Calculations on ordered PdGe0.5Si0.5 (space group P21/m) (+4.5% shear deformation between [001] and [100]) with r2SCAN yield a theoretical band gap of 0.00 eV.
With LDA, we obtain for ordered Sn0.5Ge0.5 (space group Pmna) (biaxially strained by +1% in the (001) plane) a theoretical band gap of 0.00 eV.
Calculations on rock-salt gallium phosphide (space group Fm-3m) with MS2 yield a theoretical band gap of 0.00 eV. Measurements on GaP (zincblende, F-43m) find a band gap of 2.2 eV (300 K).
Calculations on Al3YO6 (space group R3) with PBE yield a theoretical band gap of 5.31 eV.